{"compound": "tetragonal LaPtAl₂Ge", "space_group": "I4mm, tetragonal", "method": "r²SCAN", "V/N [Å³ per atom]": 20.0}